{"formula": "ordered ZnSe0.5S0.5", "sg": "No. 156", "case": "(11-20) face, 3.9 Å film", "xc": "GGA-PBE", "remark": "doubtful: it includes the strain energy of another functional's geometry", "γ_surf [J/m²]": 0.35}
{"formula": "body-centered cubic K", "xc": "PBE+D3(BJ)", "D(E) averaged from about 0.4 eV below to about 0.4 eV above EF [states/eV per atom]": 0.784}
{"formula": "ScRu", "case": "(110) surface slab, about 9 Å thick, with Al for the outermost Sc", "xc": "GGA-PBE", "average nearest-neighbor distance [Å]": 2.639, "vertical height h between the lowest and highest atoms [Å]": 6.603, "nearest-neighbour distance from a substitution site to the rest of the slab [Å]": 2.602}
{"formula": "Sb2SSeI2", "sg": "No. 11", "xc": "PET-OMat-S+D3(BJ) (machine-learned potential)", "bulk modulus B0 [GPa]": 21}
{"formula": "Ru3TiAl2", "sg": "P-3m1", "xc": "GGA-PBE", "remark": "doubtful: it includes the strain energy of another functional's geometry", "E_f [eV atom⁻¹]": -0.70}
{"formula": "Ru3Pt", "sg": "No. 44", "xc": "MACE-MPA-0 (machine-learned potential)", "E_f [eV atom⁻¹]": 0.05}
{"formula": "brucite MgH2O2", "case": "two-dimensional (2D) nanosheet, 3 layers", "xc": "PBE+D3(BJ)", "electron affinity (EA) [eV]": 1.12}
{"formula": "CuPt-ordered In2PAs", "sg": "R3m", "case": "(11-20) surface, 8.5 Å film", "xc": "GGA-PBEsol", "average nearest-neighbor distance [Å]": 2.550, "vertical distance between the film's topmost and bottommost nuclei [Å]": 7.080, "shortest interatomic contact [Å]": 2.520}
{"formula": "ordered YSc1.5In1.5N4", "sg": "No. 35", "xc": "PET-OMAD-S (machine-learned potential)", "modulus of rigidity (Hill average) [GPa]": 106.2, "VRH Young's modulus [GPa]": 265.4}
{"formula": "monoclinic NaOH", "case": "substitutional Cl impurity at the O site, 1 in 8", "xc": "GGA-PBEsol", "remark": "doubtful", "total spin magnetic moment of the cell [Bohr magnetons]": 0.125, "largest single-site spin moment (m_max) [Bohr magnetons]": 0.002}
{"formula": "CaBi2", "sg": "No. 63", "case": "(0 0 1) face, 6.8 Å film", "xc": "GGA-PBEsol", "γ_surf [J/m²]": 0.71}
{"formula": "ordered Ge0.25Si0.75", "sg": "No. 11", "case": "(0 1 0) face, 3.9 Å film, hydrogen-capped", "xc": "RPBE", "remark": "doubtful: it includes the strain energy of another functional's geometry", "surface energy referenced to the bulk and molecular H2 [J/m²]": 0.174}
{"formula": "ordered Cs0.5Rb0.5H2PO4", "sg": "No. 6", "xc": "r²SCAN", "remark": "doubtful: it includes the strain energy of another functional's geometry", "E_f [eV atom⁻¹]": -1.98}
{"formula": "InGaNAs", "sg": "No. 156", "case": "(11-20) face, 3.8 Å film", "xc": "GGA-PBE", "γ_surf [J/m²]": 0.36}
{"formula": "Sc2InN3", "sg": "No. 71", "xc": "r²SCAN", "crystal density [g/cm^3]": 5.746, "average nearest-neighbor distance [Å]": 2.244, "cell length a [Å]": 3.238, "b lattice parameter [Å]": 4.568, "c lattice constant [Å]": 9.643, "mean separation ⟨d⟩ between scandium and its 6 closest neighbors [Å]": 2.265}
{"formula": "GaB5As6", "sg": "No. 8", "case": "substitutional Ge impurity at the As site (site 5 of 6), 1 in 18", "xc": "GGA-PBEsol", "remark": "doubtful: it includes the strain energy of another functional's geometry", "substitutional energy [eV]": 0.58}